Computed values

the reactant-complex minimum on the gas-phase potential energy surface for CH$_3$CH$_2$OH + Si(NH$_2$)$_4$ → NH$_3$ + Si(NH$_2$)$_3$(OCH$_2$CH$_3$) (singlet; second reactant: a molecular model of an amino group; surface modeled: silicon nitride) was studied in ωB97X-D3(BJ), where its ΔS(298 K, 1 bar) relative to separated reactants equals -144.0 J/(mol K) and its Hirshfeld charge of the first reactant fragment equals -0.06 e.
Within r²SCAN+rVV10, Sr-doped polar orthorhombic HfO$_2$ (Pca2₁) with Sr on 3.12% of cation sites and charge-compensating vacancies on 1.56% of O sites ((111) layer biaxially strained by -2%, one Hf$_{31}$SrO$_{63}$ quasirandom cell, no configurational averaging) is found to have a volume per cation of 32.57 Å³, an average polar anion displacement relative to the fluorite structure of 0.296 angstrom and a σ$_∥$ (mean in-plane stress, tensile positive) of -8.5 GPa.
Within HSE06-D3(BJ)//r²SCAN+rVV10 with a ωB97M-V cluster correction, the etch step (*O)2Si(CH3)2 + H2O(g) → (*O)2Si(CH3)(OH) + CH4(g) (H2O replacing CH3) on amorphous SiO$_2$ functionalized with Si-CH$_3$ at 4.1 groups per nm² (attack on the 1.85 Å bond of the Si with pre-reaction bonds to O (1.64, 1.65 Å) and C (1.84, 1.85 Å), in a cell of 1.45 nm²) (remark: r2SCAN+rVV10 missed its lab check on barriers; may include the release of crowding strain; one patch of a glass that a learned potential made; one site of one small amorphous model) is found to have an intrinsic activation barrier (referenced to the adsorbed reactants) of 2.36 eV, an E(TS) − E(separated reactants) of 2.03 eV and a backward activation energy E$_a$,b (adsorbed products as reference) of 3.48 eV.
the elementary step MoNCl* + H* → MoN* + HCl* on β-Mo$_2$N(001) with mixed Mo/N termination was studied in rev-vdW-DF2 (remark: this method puts whole depositions too far uphill), where its ΔE$_{rxn}$ (species adsorbed separately) equals 2.61 eV.
Within rev-vdW-DF2, W in place of one Si atom 1.9 Å below the Si-terminated TaSi2(10-12) surface is found to have a height h of W above the top atoms of the bare surface of -1.98 angstrom, a W off-centering distance of 0.20 angstrom, a W–Ta NN distance of 2.61 angstrom, a W–Si NN distance of 2.62 angstrom, a QTAIM charge of W of -0.14 e and a maximum atomic displacement d$_{max}$ in the host of 0.18 angstrom.
gaseous GaCl2(OH) (name: dichloro(hydroxo)gallium) was studied in binary-encounter-Bethe (BEB) theory on Hartree-Fock orbitals with an ωB97M-V threshold (remark: not checked against measurements), where its total electron ionization (EI) cross-section maximum equals 9.95 Å² and its electron energy at the ionization cross section maximum equals 80 eV.
the aqueous cleavage of the Si-N bond of SiH-NH at a corner of the cage Si4(NH)6, whose other corners bear H (a cluster model of silicon nitride) by HF with H3O⁺ (3 further explicit waters, etchant at 1 mol/L, its parts already together, associative path) was studied in PBE0-D3(BJ)/SMD//B3LYP-D4 (remark: this method missed its lab check; in ωB97M-V/SMD the path only runs downhill; the change with temperature is unreliable; ωB97M-V's Si-N barriers are far below those from measured etch rates), where its log10(k$_{Eyring}$/s⁻¹) per bond at 80 °C with 1 mol/L pre-associated etchant equals 12.7.
the gas-phase reaction Cu(hfac)2(C2H4) → Cu(hfac)2 + C2H4 (hfac: hexafluoroacetylacetonato) was studied in PBE0-D3(BJ) (remark: this method missed its lab check; a ligand is only loosely held), where its bond-breaking enthalpy at 298 K equals 26.2 kJ/mol and its entropy change of the reaction at 298 K and 1 bar equals 124 J/(mol K).
Within LAK on r²SCAN geometries, an O atom (bonded to 2 In and 1 Ga at 1.90 to 2.42 Å) in amorphous phase of InGaZnO$_4$ (270 K/ps quench) (pristine, quenched model 3) (remark: such values missed their lab check; a learned potential made the glass; the sign means little, as η is near 1) is found to have a C_Q(¹⁷O) of -3.75 MHz.
the gas-phase dissociative electron attachment e⁻ + Ta(iPr)F4 → TaF4 + iPr⁻ was studied in ωB97M-V//ωB97X-D3(BJ) (remark: not checked against measurements), where its E$_{th}$ (thermochemical, 0 K) equals 2.99 eV.
P at the Cu/TiN coincidence phase boundary with (111) planes facing each other and N-terminated TiN (solute on the most compressed Cu site, one per 0.66 nm², 4:3 cell match, 30° rotation, TiN strain -2.4% and -2.4%) was studied in r²SCAN (remark: not checked against measurements; an idealized interface, with no sites tried inside the TiN), where its segregation energy relative to a substitutional site in bulk Cu (negative = favorable segregation) equals -0.22 eV.
Within r²SCAN, O interstitial in amorphous In-Ga-O (In:Ga = 1:2) (site mean) (remark: a learned potential made the glass; not checked against measurements, and a related check on crystals missed; the RPA puts such levels lower in energy) is found to have an E$_c$ − ε(0/−2) of 1.09 eV.